When an α-In2Se3-structured AlGaSe2Te monolayer ordered Se-Al-Te-Ga-Se from its bottom face (optimized from a polar initial structure, lower metal tetrahedrally and upper metal octahedrally coordinated) is calculated with HSE06 on r2SCAN+rVV10 geometries (remark: not checked against measurements; the polar form is unstable; another form is lower than the polar one), the out-of-plane 2D polarization (positive upward) is -11.94 pC/m and the step in the planar-averaged electrostatic potential, upper vacuum minus lower is -1.348 V.